Crystal; Space group; Functional; Cell volume per atom [Å3/atom]
AuInSiTe4; I-4, No. 82; r2SCAN meta-GGA; 33.2